First-principles data

| Crystal | System | Theory | Remark | Result |
|---|---|---|---|---|
| neutral Ni atom interacting with a neutral Ag atom in vacuum | lowest electronic state found, relative to the separate atoms | scalar-relativistic ωB97M-V | not checked against measurements | pair potential V(r) at r = 2.2 Å -1.435 eV |
| an isolated pair of neutral Ne and Cu atoms | lowest electronic state found, relative to the separate atoms | scalar-relativistic Hartree-Fock | not checked against measurements | pair potential V(r) at r = 1.6 Å 3.043 eV; pair potential V(r) at r = 1.8 Å 1.608 eV; pair potential V(r) at r = 2 Å 0.987 eV; pair potential V(r) at r = 2.2 Å 0.684 eV; pair potential V(r) at r = 2.4 Å 0.463 eV; pair potential V(r) at r = 2.6 Å 0.288 eV |
| an isolated pair of neutral P and Pb atoms | lowest electronic state found, relative to the separate atoms | scalar-relativistic LDA | not checked against measurements; lacks spin-orbit coupling, which matters here | pair potential V(r) at r = 1 Å 143.1 eV; pair potential V(r) at r = 1.1 Å 91.91 eV; pair potential V(r) at r = 1.2 Å 59.65 eV; pair potential V(r) at r = 1.3 Å 38.55 eV; pair potential V(r) at r = 1.4 Å 24.34 eV; pair potential V(r) at r = 1.5 Å 14.66 eV |
| neutral H atom interacting with a neutral Xe atom in vacuum | lowest electronic state found, relative to the separate atoms | scalar-relativistic r2SCAN | not checked against measurements | pair potential V(r) at r = 0.25 Å 721.1 eV; pair potential V(r) at r = 0.3 Å 486.8 eV; pair potential V(r) at r = 0.35 Å 339.6 eV; pair potential V(r) at r = 0.4 Å 245.1 eV; pair potential V(r) at r = 0.45 Å 182.6 eV; pair potential V(r) at r = 0.5 Å 139.7 eV |
| neutral He atom interacting with a neutral Y atom in vacuum | lowest electronic state found, relative to the separate atoms | scalar-relativistic Hartree-Fock | not checked against measurements | pair potential V(r) at r = 2.2 Å 0.550 eV; pair potential V(r) at r = 2.4 Å 0.412 eV; pair potential V(r) at r = 2.6 Å 0.316 eV; pair potential V(r) at r = 2.8 Å 0.241 eV; pair potential V(r) at r = 3 Å 0.179 eV; pair potential V(r) at r = 3.25 Å 0.120 eV |
| an isolated pair of neutral Co and Ni atoms | lowest electronic state found, relative to the separate atoms | scalar-relativistic PBE0 | not checked against measurements | pair potential V(r) at r = 0.25 Å 8054.1 eV; pair potential V(r) at r = 0.3 Å 5205.4 eV; pair potential V(r) at r = 0.35 Å 3551.0 eV; pair potential V(r) at r = 0.4 Å 2472.9 eV; pair potential V(r) at r = 0.45 Å 1689.3 eV; pair potential V(r) at r = 0.5 Å 1175.4 eV |
| neutral Se atom interacting with a neutral Cd atom in vacuum | lowest electronic state found, relative to the separate atoms | scalar-relativistic MP2 | not checked against measurements | pair potential V(r) at r = 2.4 Å -0.844 eV |
| neutral F atom interacting with a neutral Pb atom in vacuum | lowest electronic state found, relative to the separate atoms | scalar-relativistic ωB97M-V | not checked against measurements | pair potential V(r) at r = 0.25 Å 7159.1 eV; pair potential V(r) at r = 0.3 Å 4613.8 eV; pair potential V(r) at r = 0.35 Å 3115.9 eV; pair potential V(r) at r = 0.4 Å 2188.3 eV; pair potential V(r) at r = 0.45 Å 1577.8 eV; pair potential V(r) at r = 0.5 Å 1156.2 eV |